Computed values

## vanadium antimonate (Pnna)
r²SCAN results
remark: has imaginary modes
ε_inf: 6.39
optical index n: 2.53
optical birefringence: 0.224
reflectance in the transparent region below the gap: 0.188
αe: 11.5 Å³ per formula unit
highest infrared-active longitudinal optical mode frequency: 896 cm^-1

## SrCrSnP3O12 (R-3)
HSE06 results
ε_inf: 2.86
optical index n: 1.69
optical birefringence: 0.026
reflectance in the transparent region below the gap: 0.066
αe: 21.1 Å³ per formula unit